When Hf3AsN3 (C2/m, no. 12) (start: HSE06) is calculated with G0W0@HSE06 with spin-orbit coupling, the calculated VBM–CBM gap is 1.1 eV. When Al5Si4C4N5 (P3m1, no. 156) is calculated with r2SCAN+rVV10, the energy relative to the most stable decomposition products is 32 meV/atom and the E_coh per atom is 6.20 eV/atom. We ran r2SCAN on the (001) facet of K2W2O7 (Cmce, no. 64) (remark: may be polar) and found that its E_surf is 1.0 J/m^2. When Hf2ZnGeSb2 (P-4m2) is calculated with r2SCAN, the magnetic moment per atom is 0.0 Bohr magnetons per atom. We ran PBE0 on TcSi15N32 (R-3, no. 148) and found that its calculated VBM–CBM gap is 3.5 eV. When Zr3Au2N2 (P6_3/mmc, no. 194) is calculated with r2SCAN, the enthalpy of formation is -1.2 eV/atom. When BaThRu2Si2 (Pmma) is calculated with r2SCAN, the D_calc is 7.46 g/cc, the energy relative to the most stable decomposition products is 144 meV/atom, the E_coh per atom is 5.67 eV/atom and the Fermi-level density of states is 0.61 per eV per atom. When the (310) surface of Hf4ZrN4 (I4/m) is calculated with r2SCAN, the work function φ is 2.8 eV. When Sc3Hf2B4N3 (P6_3mc, no. 186) is calculated with r2SCAN, the magnetic moment per atom is 0.0 Bohr magnetons per atom. When the (10-12) facet of TiMo3C4 (P-3m1, no. 164) is calculated with r2SCAN, the E_surf is 2.2 J/m^2. When the (110) surface of BC18O2F15 (P-1) is calculated with r2SCAN+rVV10, the E_vac − E_VBM is 6.8 eV. When Rb3Y3Se4S2 (Cmcm) is calculated with r2SCAN, the enthalpy of formation is -2.1 eV/atom.